Calculated properties

Q: What does r²SCAN+rVV10 give for Mg3 N1 Zr3 (space group Fd$\bar{3}$m)?
A: The G-modulus is 56 GPa and the elastic modulus (E) is 142 GPa.